Calculated properties

Crystal; System; Functional; Remark; Solute segregation energy to the energetically preferred site from a substitutional site in bulk RuAl (negative if bound) [eV]
P substituting for Al at the Σ3 (112)[1-10] symmetric tilt grain boundary in RuAl with the CsCl structure; 1 solute atom per 0.87 nm²; RPBE; not checked against measurements; 0.01